According to PBE, B substituting for Si (next to 3 Si and 1 Sn) in Si3Ge2Sn (space group P3m1) (1 in 12) has a density of states within about 0.4 eV of the Fermi energy of 0.094 states/eV per atom.

At the LDA level, Ge2InSbTe5 (space group #156) shows a density of states within about 0.4 eV of the Fermi energy of 0.328 states/eV per atom.

At the AM05 level, ordered Cu3Sn0.5Ge0.5 (space group #25) shows a density of states within about 0.4 eV of the Fermi energy of 0.249 states/eV per atom.

At the PBEsol level, a Se-for-C substitution in Nb2WCN2 (space group #156) (sublattice concentration 1/4) shows a density of states within about 0.4 eV of the Fermi energy of 0.198 states/eV per atom.

According to AM05, a Se-for-P substitution in MoP (space group #156) (sublattice concentration 1/18) has a density of states within about 0.4 eV of the Fermi energy of 0.410 states/eV per atom.

According to r²SCAN+rVV10+SOC, a neutral vacant Hf site (next to 3 Se and 3 Te) in ordered HfS0.5SeTe0.5 (space group #156) (supercell size: 24 atoms) (remark: doubtful) has a density of states within about 0.4 eV of the Fermi energy of 0.176 states/eV per atom.

According to PBE, TiSi2TaC4 (space group #156) has a density of states within about 0.4 eV of the Fermi energy of 0.253 states/eV per atom.

According to LDA, FeCo3PtNi3 (space group #25) has a density of states within about 0.4 eV of the Fermi energy of 1.244 states/eV per atom, an electron spin polarization in an energy window around EF of -41.04 % and a maximum atom-resolved spin moment of 2.609 Bohr magnetons.

According to PBE, a Cd-for-Tl substitution in L12 LaTl3 (sublattice concentration 1/24) (remark: doubtful) has a density of states within about 0.4 eV of the Fermi energy of 0.495 states/eV per atom.

At the PBEsol level, NbSiC2 (space group #8) ((11-20) biaxial strain ε∥ = +1.2%, ordered-cell indexing) shows a density of states within about 0.4 eV of the Fermi energy of 0.309 states/eV per atom.

According to r2SCAN, Al4Sb3N (space group #215) has a density of states within about 0.4 eV of the Fermi energy of 0.299 states/eV per atom.

According to r2SCAN, Ti3WAl8 (space group #38) has a density of states within about 0.4 eV of the Fermi energy of 0.465 states/eV per atom.

According to LDA, a Sb-for-S substitution (site 4 of 6) in PdTiMoS6 (space group #8) (sublattice concentration 1/18) has a density of states within about 0.4 eV of the Fermi energy of 0.315 states/eV per atom.

According to WC, Ag2CuSn (space group #25) has a density of states within about 0.4 eV of the Fermi energy of 0.269 states/eV per atom.

At the revPBE level, BaSrNb2O6 (space group Fm-3m) shows a density of states within about 0.4 eV of the Fermi energy of 0.256 states/eV per atom.

According to PBE, a C-for-N substitution (site 1 of 4) in CrMoN2 (space group #156) (6.25% C substitution) (remark: doubtful) has a density of states within about 0.4 eV of the Fermi energy of 0.562 states/eV per atom.

At the PBEsol level, a neutral C interstitial in ReRuB4 (space group P-6m2) (24-atom cell) shows a density of states within about 0.4 eV of the Fermi energy of 0.234 states/eV per atom.

At the revPBE level, Pd substituting for Cu in TiCuAl4 (space group I-4m2) (1 in 4) shows a density of states within about 0.4 eV of the Fermi energy of 0.420 states/eV per atom.

According to BLYP, TiN (space group #139) has a density of states within about 0.4 eV of the Fermi energy of 0.435 states/eV per atom.

According to PBE, a Cl-for-C substitution in Zr2CN (space group #166) (sublattice concentration 1/8) has a density of states within about 0.4 eV of the Fermi energy of 0.272 states/eV per atom.

According to r2SCAN, a neutral vacant Re site (site 2 of 2) in Re3Ir (space group #139) (supercell size: 32 atoms) has a density of states within about 0.4 eV of the Fermi energy of 0.750 states/eV per atom.

At the PBE level, ordered Zn0.5Cd0.5Mn2S4 (space group #216) shows a density of states within about 0.4 eV of the Fermi energy of 0.619 states/eV per atom, an electron spin polarization in an energy window around EF of -70.35 % and a maximum atom-resolved spin moment of 2.050 Bohr magnetons.

According to r2SCAN, a neutral vacant N site (next to 6 Nb) in TaNb2N3 (space group #187) ((0001)-oriented, in-plane biaxial strain of +1.5%, supercell size 24 atoms) has a density of states within about 0.4 eV of the Fermi energy of 0.298 states/eV per atom.

According to PBEsol, MoIr (space group #166) has a density of states within about 0.4 eV of the Fermi energy of 0.816 states/eV per atom.